Relaxed structures from a DFT study of a Si vacancy near the interface of Al2O3 on Si(001)

They can include metastable forms and reference structures, such as a clean host or a free molecule. Learned potentials proposed many of the starting structures, and made any amorphous part.

A periodic cell (Al108H8O186Si207, charge -2), relaxed in HSE06:
509
Lattice="10.8885 10.8885 0 -10.8885 10.8885 0 0.0498 0.3116 31.9149" pbc="T T T"
O 1.392 4.224 0.107
O -6.893 7.099 0.146
O 3.996 7.099 0.137
O 1.394 15.113 0.105
Si 5.074 5.933 0.549
Si -4.915 10.431 0.53
Si 5.978 10.431 0.518
Si -2.538 2.591 0.561
Si 0.194 5.295 0.562
Si -5.816 5.929 0.552
Si -2.535 13.481 0.565
Si 0.196 16.183 0.56
Si -0.215 0.47 0.696
Si 3.002 8.254 0.745
Si -3.186 8.776 0.694
Si 7.706 8.777 0.686
Si -0.213 11.358 0.696
Si 2.517 14.073 0.748
Si 2.514 3.186 0.753
Si -7.89 8.252 0.752
Si 1.345 6.966 1.835
Si 1.342 17.851 1.841
Si -1.369 4.179 1.91
Si -4.128 6.983 1.876
Si 6.762 6.989 1.872
Si -1.418 9.724 1.909
Si 9.467 9.725 1.909
Si -4.04 12.239 1.857
Si 6.846 12.236 1.852
Si -1.366 15.07 1.911
Si 1.384 1.559 2.017
Si 4.076 4.353 2.001
Si -6.621 9.679 2.034
Si 4.276 9.682 2.02
Si 1.391 12.445 2.013
Si 4.075 15.236 2.003
Si -2.727 5.602 3.205
Si 0.006 8.332 3.204
Si -5.398 13.743 3.177
Si 5.489 13.734 3.177
Si -2.726 16.499 3.202
Si -0.001 19.219 3.205
Si 2.679 5.673 3.338
Si 2.814 11.048 3.272
Si -8.09 11.05 3.282
Si 2.678 16.553 3.34
Si -0.04 2.873 3.367
Si -5.384 8.276 3.412
Si 5.505 8.284 3.406
Si -2.707 11.046 3.377
Si 8.174 11.044 3.377
Si -0.032 13.762 3.362
Si -4.07 4.221 4.582
Si -1.362 6.974 4.588
Si -9.521 9.685 4.599
Si 1.39 9.685 4.588
Si -6.763 12.445 4.624
Si 4.127 12.439 4.63
Si -4.069 15.125 4.581
Si -1.369 17.87 4.596
Si -1.37 1.518 4.726
Si 1.349 4.267 4.671
Si -6.82 6.964 4.712
Si 4.069 6.978 4.708
Si -4.034 9.657 4.73
Si 6.845 9.663 4.736
Si -1.355 12.407 4.723
Si 1.352 15.149 4.678
Si 0.006 0.134 6.02
Si -2.743 2.899 6.032
Si 2.741 2.897 5.995
Si -5.433 5.561 5.992
Si -0.006 5.636 6.006
Si 5.458 5.587 5.99
Si -2.666 8.301 6.043
Si -8.175 8.353 6.014
Si 2.719 8.356 6.027
Si 0.048 11.031 6.001
Si -5.426 11.067 6.011
Si 5.453 11.063 6.031
Si -2.726 13.805 6.015
Si 2.741 13.774 6.004
Si -0.009 16.526 6
Si 8.204 8.306 6.053
Si 1.386 1.506 7.345
Si -1.355 4.257 7.363
Si 4.096 4.256 7.362
Si -4.063 6.93 7.355
Si 1.365 6.989 7.381
Si 6.805 6.957 7.382
Si -6.794 9.697 7.364
Si -1.301 9.682 7.375
Si 4.075 9.711 7.394
Si 9.519 9.697 7.42
Si -4.068 12.428 7.375
Si 1.39 12.401 7.374
Si 6.795 12.424 7.413
Si 4.097 15.118 7.376
Si -1.354 15.16 7.37
Si 1.361 17.881 7.371
Si 0.007 2.858 8.698
Si -2.703 5.598 8.738
Si 2.749 5.626 8.731
Si -5.416 8.32 8.706
Si -8.152 11.045 8.725
Si -2.668 11.066 8.708
Si -5.435 13.798 8.719
Si 0.015 13.782 8.717
Si -2.707 16.509 8.739
Si 2.743 16.506 8.709
Si 0.014 19.242 8.741
Si 5.439 8.337 8.75
Si 0.043 8.357 8.764
Si 2.722 11.047 8.776
Si 8.114 11.041 8.809
Si 5.421 13.763 8.777
Si 1.386 4.216 10.035
Si -4.016 9.675 10.047
Si -6.774 12.405 10.049
Si -1.347 1.515 10.109
Si -4.062 4.235 10.089
Si -6.76 6.951 10.081
Si -1.334 6.983 10.067
Si 4.088 6.994 10.134
Si -9.511 9.698 10.107
Si -1.322 12.412 10.107
Si 4.044 12.418 10.148
Si -4.067 15.145 10.085
Si 1.386 15.148 10.065
Si -1.369 17.915 10.081
Si 1.369 9.704 10.173
Si 6.682 9.717 10.22
Si 2.744 2.851 11.399
Si 0.019 5.578 11.365
Si -8.131 8.319 11.422
Si -5.356 11.077 11.37
Si -2.718 13.781 11.44
Si 0.015 16.543 11.373
Si 0.011 0.154 11.495
Si -5.368 5.615 11.466
Si 5.514 5.646 11.459
Si -2.662 8.34 11.457
Si 2.751 8.357 11.54
Si 8.154 8.359 11.477
Si 0.057 11.133 11.537
Si 8.139 13.732 11.46
Si 2.65 13.751 11.475
Si 5.242 11.061 11.663
Si -1.379 4.284 12.713
Si 1.363 6.891 12.748
Si -6.699 9.702 12.672
Si 4.169 15.049 12.714
Si -6.717 15.065 12.699
Si -1.389 15.243 12.707
Si 1.4 1.53 12.821
Si -1.319 9.701 12.838
Si -4.034 12.379 12.833
Si 1.382 17.846 12.774
Si -3.98 6.979 12.851
Si 6.83 7.032 12.889
Si 9.5 9.704 12.872
Si 6.786 12.388 12.878
Si 1.456 12.382 12.98
Si 3.766 9.793 13.192
Si 2.834 5.517 14.003
Si -0.062 13.878 13.989
Si 2.835 16.433 13.985
Si -0.054 2.955 14.062
Si 0.097 8.319 14.133
Si -5.351 8.437 14.101
Si -8.018 11.007 14.065
Si -2.584 5.617 14.236
Si 5.451 8.46 14.183
Si -5.403 13.761 14.167
Si 5.47 13.767 14.234
Si -2.636 16.518 14.213
Si -0.008 19.182 14.159
Si -2.688 11.049 14.261
Si 8.124 11.042 14.301
Si 1.925 9.651 14.882
Si 4.249 6.84 15.307
Si -6.717 6.976 15.253
Si 1.474 15.068 15.301
Si 1.443 4.207 15.353
Si -9.432 9.673 15.357
Si 4.193 12.164 15.385
Si -1.384 1.662 15.52
Si -4.013 4.232 15.542
Si -1.235 12.474 15.487
Si -3.939 15.024 15.518
Si -1.236 7.013 15.65
Si -6.764 12.384 15.553
Si -4.088 9.705 15.685
Si -1.264 17.83 15.672
Si 6.762 9.691 15.764
Si 0.838 11.439 15.954
Si -10.4 11.506 16.385
Si 2.347 13.161 16.393
Si 2.17 2.304 16.545
Si 2.769 8.128 16.508
Si -5.158 5.932 16.642
Si 2.692 19.021 16.606
Si 0.55 5.864 16.729
Si -5.078 16.692 16.666
Si 0.566 16.674 16.71
Si -2.88 8.133 17.004
Si -2.799 13.535 17.024
Si -2.884 18.987 17.021
O 1.568 7.115 17.061
Si -5.255 11.327 17.065
Si 5.635 11.422 17.059
Si 8.003 13.652 17.057
O 1.59 17.903 17.144
O -4.008 6.952 17.277
O -3.98 17.767 17.299
H 0.663 10.891 17.358
O -3.867 12.248 17.497
O 7.046 12.306 17.536
H 5.059 5.244 17.802
O -7.297 8.72 17.801
O 3.578 8.744 17.759
H -10.69 11.227 17.825
H 4.952 16.295 17.78
O 2.173 13.206 18.081
O 2.173 2.376 18.212
O 0.499 5.109 18.195
O 0.461 15.925 18.172
O 8.55 8.733 18.404
O -2.351 8.769 18.387
O -2.531 3.369 18.492
O -2.54 14.191 18.46
O -5.661 11.277 18.708
O 5.253 11.309 18.72
Al 1.639 11.729 19.15
Al 1.106 14.482 19.143
Al 1.068 3.638 19.226
O -9.398 10.031 19.304
O 1.464 10.033 19.284
Al -9.278 11.743 19.259
Al -7.157 8.26 19.449
Al 3.722 8.279 19.405
Al -3.84 11.777 19.382
Al 7.049 11.779 19.386
O 2.534 15.521 19.55
O 2.498 4.661 19.632
O -5.46 7.599 19.629
O 5.417 7.596 19.622
O -2.085 11.488 19.596
O 8.808 11.485 19.615
O 0.369 12.913 19.596
O 0.359 2.061 19.69
Al 1.164 6.05 19.75
Al 1.173 16.903 19.711
O 5.442 15.571 19.834
O -2.966 16.476 19.845
O -2.955 5.61 19.869
Al -2.228 9.638 19.919
Al 8.662 9.626 19.924
O -5.485 15.58 19.851
Al -4.617 6.144 20.045
O 2.25 7.477 19.979
Al -4.628 17.026 20.04
O 2.254 18.342 19.993
Al -3.227 3.774 20.138
O -0.19 7.205 20.113
Al -3.207 14.64 20.111
O -0.184 18.062 20.083
Al 0.856 8.78 20.343
O -3.964 10.17 20.308
O 6.932 10.166 20.317
O -4.283 13.183 20.297
O 6.623 13.182 20.318
Al 0.862 19.644 20.346
Al -6.428 11.108 20.378
Al 4.458 11.125 20.352
O 2.906 11.961 20.42
O -7.976 11.949 20.473
O 0.326 15.519 20.539
Al -1.041 1.598 20.625
Al 3.903 4.418 20.598
O 0.26 4.675 20.555
O 4.287 9.43 20.635
Al -1.007 12.478 20.582
Al 3.92 15.29 20.553
Al -1.759 6.63 20.706
O -6.593 9.415 20.67
Al -1.765 17.51 20.673
O -0.724 9.612 20.82
O -0.713 20.48 20.816
Al -4.856 8.73 20.949
Al 6.008 8.741 20.932
O -2.811 8.1 21.081
O -1.784 14.003 21.139
O -2.805 18.974 21.072
O -1.799 3.128 21.177
O -6.745 13.91 21.646
O 4.145 13.903 21.617
O -4.754 6.579 21.799
O 6.134 6.568 21.796
O -5.645 11.619 21.898
O 5.231 11.617 21.89
O -0.267 0.911 22.038
O 3.416 5.482 22.032
O -0.249 11.814 22.018
Al -8.068 12.774 22.039
Al 2.822 12.756 22.004
Al -5.014 13.382 22.042
Al 5.868 13.378 22.045
O -3.928 14.921 22.048
O 3.427 16.359 21.991
Al -0.455 4.417 22.127
O 1.381 9.186 22.11
O 6.947 14.928 22.064
Al -0.436 15.308 22.095
O 1.386 20.067 22.112
O -1.794 5.689 22.238
O -1.781 16.567 22.203
O 1.539 3.096 22.383
O 1.553 13.971 22.377
Al -0.229 10.031 22.507
Al -0.229 20.902 22.51
O -4.675 9.13 22.721
O 6.202 9.123 22.708
Al 4.671 17.332 22.74
Al 4.677 6.451 22.751
Al -2.673 8.434 22.877
Al 8.219 8.421 22.862
Al -4.217 10.924 22.89
Al 6.664 10.914 22.877
O -3.511 12.547 22.901
O 7.369 12.54 22.911
Al -2.539 13.993 22.947
Al -2.557 3.103 22.973
Al 2.178 4.625 22.984
O 0.722 5.581 23.05
Al 2.19 15.508 22.955
O 0.737 16.471 23.029
Al -3.652 5.565 23.091
Al -3.65 16.445 23.077
O -6.893 7.943 23.25
O 3.99 7.95 23.247
O -0.888 8.294 23.186
O 8.338 10.189 23.248
O -0.884 19.176 23.185
O -2.544 10.202 23.258
O 2.193 11.746 23.295
O -8.709 11.756 23.313
O -0.809 3.151 23.443
Al -8.452 8.734 23.401
Al 2.429 8.739 23.399
O -0.796 14.052 23.413
Al 0.439 1.794 23.495
Al 0.456 12.701 23.468
Al 0.018 6.971 23.933
Al 0.03 17.852 23.923
O -3.221 18.023 23.943
O -3.227 7.145 23.955
O -5.579 13.614 23.974
O 5.301 13.614 23.964
O -5.389 16.447 23.995
O 5.495 16.451 23.992
O -0.134 10.809 24.23
O -0.14 21.69 24.239
O -2.918 4.342 24.31
Al -5.897 9.162 24.258
Al 4.985 9.162 24.256
O -2.906 15.229 24.292
O 2.993 15.035 24.439
O 2.991 4.134 24.453
O -5.16 10.816 24.478
O 5.721 10.813 24.469
O 1.473 7.811 24.567
O 1.479 18.696 24.567
O -7.689 9.726 24.716
O 3.191 9.721 24.725
Al -6.127 15.082 24.704
Al 4.76 15.084 24.698
Al -1.745 10.463 24.83
Al 9.132 10.456 24.823
Al -8.737 11.309 25.067
Al 2.144 11.315 25.054
Al -5.797 12.301 25.081
Al 5.086 12.299 25.071
O 1.058 2.034 25.284
O 1.061 12.934 25.259
O -0.603 17.021 25.345
O -0.61 6.14 25.358
Al -2.001 5.059 25.589
Al -3.481 7.676 25.638
Al 7.407 7.668 25.625
O -5.168 8.29 25.641
O 5.721 8.285 25.632
Al -1.998 15.944 25.576
O -2.318 9.03 25.701
O 8.566 9.023 25.695
O -7.431 12.435 25.667
O 3.453 12.438 25.659
Al 2.347 3.115 25.845
Al 2.348 14.011 25.83
Al 2.019 8.439 26.177
O -2.345 11.464 26.189
O 8.535 11.459 26.18
Al 2.015 19.319 26.182
O -3.146 6.101 26.44
O -9.434 10.213 26.44
O 1.446 10.223 26.434
O -3.142 16.986 26.432
O -6.366 15.222 26.484
O 4.519 15.221 26.477
O 1.866 4.868 26.632
O -5.01 12.878 26.572
O 5.875 12.878 26.562
O 1.866 15.758 26.621
O 3.485 7.427 26.747
O -1.008 4.219 26.812
O -1.01 15.106 26.806
O 3.483 18.316 26.751
Al 0.289 5.749 26.921
Al 0.288 16.631 26.913
Al 3.434 5.696 27.061
Al 3.432 16.583 27.056
O 0.816 7.522 27.176
Al -3.528 12.243 27.191
Al 7.357 12.242 27.183
O 0.811 18.403 27.173
Al 8.234 9.751 27.345
Al -5.682 8.112 27.417
Al 5.21 8.11 27.411
Al -2.65 9.753 27.353
O -3.634 8.288 27.67
O 7.252 8.285 27.667
Al -10.462 10.859 27.747
Al 0.425 10.861 27.747
O -8.102 13.746 27.708
Al -6.136 13.748 27.691
O 2.781 13.746 27.701
Al 4.75 13.746 27.683
O -0.94 9.727 27.943
O -0.942 20.615 27.933
Al -1.212 2.977 27.994
Al -1.211 13.869 27.995
Al -3.26 6.59 28.163
O -3.82 10.879 28.238
O 7.065 10.878 28.23
O -2.919 13.532 28.173
O 7.967 13.53 28.167
Al -3.259 17.476 28.156
O -0.264 1.521 28.328
O -5.222 6.538 28.258
O 5.666 6.534 28.252
O -0.262 12.414 28.326
O -6.181 9.421 28.387
O 4.706 9.419 28.378
O -1.445 6.899 28.536
Al -0.235 8.139 28.471
O -1.447 17.787 28.534
Al -0.239 19.028 28.465
O 0.51 5.243 28.686
O 0.51 16.125 28.679
Al 1.914 4.205 28.759
O 3.341 5.267 28.831
O -6.436 12.24 28.803
O 4.45 12.239 28.794
Al 1.914 15.09 28.757
O 3.34 16.154 28.826
O -9.082 10.958 28.947
O 1.805 10.956 28.945
Al 2.721 12.438 28.95
Al -8.166 12.439 28.957
O -5.264 14.667 28.964
O 5.623 14.666 28.958
Al -5.42 10.743 29.146
Al 5.467 10.742 29.137
O -2.917 5.227 29.284
O -2.915 16.116 29.282
Al 5.017 5.401 29.422
Al 5.014 16.287 29.42
Al -3.579 14.527 29.535
Al 7.307 14.525 29.53
Al -1.067 5.418 29.624
Al -1.066 16.307 29.622
O -0.989 3.515 29.677
O -0.987 14.405 29.679
O 1.653 2.731 29.84
O 1.655 13.617 29.839
O 0.559 8.619 29.87
O 0.559 19.512 29.86
Al -0.016 2.098 30.175
Al -0.015 12.988 30.175
Al -9.495 9.966 30.392
Al 1.393 9.966 30.391
O -5.192 10.897 30.868
O 5.699 10.899 30.857
O -10.485 11.359 31.049
O 0.402 11.359 31.047
O -5.386 16.474 31.045
O 5.495 16.471 31.045
O -0.612 6.005 31.184
H -2.72 8.711 31.225
H 8.179 8.707 31.22
O -3.352 14.067 31.163
O 7.534 14.064 31.158
O -0.606 16.896 31.18
O -8.307 9.611 31.537
O 2.586 9.616 31.532
H -7.545 13.738 31.578
H 3.348 13.741 31.572
O -1.112 2.012 31.896
O -1.109 12.902 31.899
